AlMe3 adsorbed on 4H-SiC(0001), with one H on each top Si atom, coverage 1.02 per nm², intact / ωB97M-V//r²SCAN+rVV10 (remark: not checked against measurements; counts from the monomer, though the vapour can be largely dimers) / adsorption energy (negative if bound): -0.45 eV